DFT results

Calculations on HfH (space group R-3m) with PBEsol yield a density of 12.11 g/cm³ and a states at Fermi level of 0.51 per eV per atom.